Simulation summary

Calculations on La2Pd3AuP4 (C222, no. 21) with HSE06 yield an electronic DOS in a window of about ±0.4 eV centered on the Fermi energy of 0.261 states/eV per atom.
With PBEsol, we obtain for Pt7Cu2 (P-31m, no. 162) an electronic DOS in a window of about ±0.4 eV centered on the Fermi energy of 1.098 states/eV per atom.
Calculations on neutral antisite Pd on the La sublattice in La2Pd3InSi4 (P-4m2, no. 115) (30-atom cell) with r2SCAN+SOC yield an electronic DOS in a window of about ±0.4 eV centered on the Fermi energy of 0.353 states/eV per atom.
Calculations on the neutral Zr vacancy in Zr2AgS4 (I41/amd, no. 141) (28-atom cell) with HSE06 yield an electronic DOS in a window of about ±0.4 eV centered on the Fermi energy of 0.003 states/eV per atom.
With PBEsol, we obtain for Fe4RuSi7 (Amm2, no. 38) (far pair) an electronic DOS in a window of about ±0.4 eV centered on the Fermi energy of 0.624 states/eV per atom and a defect–defect interaction energy (negative if attractive) of 0.274 eV.
With MS-PBEl, we obtain for a neutral Pd vacancy (site 1 of 3) in Pd5Sn (Cmmm) (36-atom cell) an electronic DOS in a window of about ±0.4 eV centered on the Fermi energy of 0.732 states/eV per atom.
Calculations on Sr3Pt (P6322, no. 182) with r2SCAN (remark: doubtful: the average over energy may be far from the value at the Fermi level itself, and can even change the other way) yield an electronic DOS in a window of about ±0.4 eV centered on the Fermi energy of 0.626 states/eV per atom.
With HSE06, we obtain for Si substituting for Ge in Sr2Au4Al3Ge (P-4m2) (1 in 4) an electronic DOS in a window of about ±0.4 eV centered on the Fermi energy of 0.346 states/eV per atom.
Calculations on a Li substitutional on Ga (site 1 of 2) in MgGa3 (I4/mmm, no. 139) (16.7% Li) with PBEsol yield an electronic DOS in a window of about ±0.4 eV centered on the Fermi energy of 0.356 states/eV per atom.
With HSE06, we obtain for neutral antisite Ga on the Pd sublattice in HfRuPdGa (I-4m2, no. 119) (32-atom cell) an electronic DOS in a window of about ±0.4 eV centered on the Fermi energy of 0.306 states/eV per atom.
With r2SCAN, we obtain for neutral antisite In on the Mg sublattice (site 3 of 5) in ordered Mg3In0.75Ga0.25 (P4/mmm, no. 123) (32-atom cell) an electronic DOS in a window of about ±0.4 eV centered on the Fermi energy of 0.364 states/eV per atom.
Calculations on a Sn substitutional on Mg in MgAlB4 (P6/mmm, no. 191) (1 in 4) with r2SCAN+D3(BJ) yield an electronic DOS in a window of about ±0.4 eV centered on the Fermi energy of 0.101 states/eV per atom.